DFT results

Task: estimate the PBEsol ΔSCF on r²SCAN+rVV10 geometries result for an O atom (in C5H2F6O2; bonded to H and C; donating an H bond to O) of reacted hexafluoroacetylacetone (enol) (turned into C6H5F6O2 (with CH3 from the slab, on Si)) on amorphous SiO2 with 4.1 Si-CH3 per nm² (coverage 0.69 per nm²) (remark: its lab check passed, but had no case like this; one small patch, and a learned potential made the glass; other products may be lower).
Answer: O 1s binding energy (referenced to the vacuum level of the adsorbate-free surface, calibrated to one measured line) 538.49 eV and ΔE<sub>B</sub>(O 1s) relative to the substrate line 1.19 eV